Calculated properties

[HLE17] hexagonal InGaO3 [P63/mmc]: calculated E_g^dir = 2.587 eV [experiment: InGaO3 (β-Ga2O3 type, C2/m): band gap 3.3 eV (approximate)]